Simulation summary

tetragonal ZrF4 by r²SCAN -> phonon cut-off frequency ν_max 644 cm⁻¹, maximum longitudinal phonon frequency at the Gamma point 644 cm⁻¹, arithmetic mean of the phonon frequencies 305 cm⁻¹, Debye characteristic temperature from the first moment of the phonon spectrum 586 K, largest gap in the phonon spectrum 45 cm⁻¹, phonon zero-point energy E_ZP 56.8 meV atom⁻¹
Ca3Al2As4 [C2/c] by r²SCAN -> phonon cut-off frequency ν_max 376 cm⁻¹, arithmetic mean of the phonon frequencies 184 cm⁻¹, Debye characteristic temperature from the first moment of the phonon spectrum 353 K, largest gap in the phonon spectrum 34 cm⁻¹, phonon zero-point energy E_ZP 34.3 meV atom⁻¹, constant-volume specific heat (Cv, 298 K) 0.438 J/(g K)